Simulation summary

At the r²SCAN level, Co3Pt8 in C2/m shows a net spin moment of 0.80 μB/atom.
According to HSE06, Cu2 Nb1 Ta3 W2 in Pmm2 has a ΔE_f of 0.07 eV/atom.
At the PBEsol level, Cd4ZnS5 in I-4m2 (-1.6% biaxial strain in the (001) plane) shows a strong-absorption onset (α = 10 μm⁻¹) of 2.748 eV, a reflectivity at 589 nm of 21.41 %, a refractive index at 589 nm of 2.692, a refractive index at 193 nm of 2.119 and an extinction coefficient k at 193 nm of 1.839.
At the r²SCAN+D3(BJ) level, C₂₂H₁₈Cl₂N₂Pd in P1̄ shows a softest optical mode frequency at q = 0 (negative if unstable) of 48.79 1/cm.